DFT results

With RPA@r2SCAN, we obtain for Mg₂AlTaO₆ (space group Fm-3m) an E_form of -2.73 eV atom⁻¹.
Calculations on Cu₂In₂S₃O (space group Cm) with r2SCAN meta-GGA yield an E_form of -0.66 eV atom⁻¹.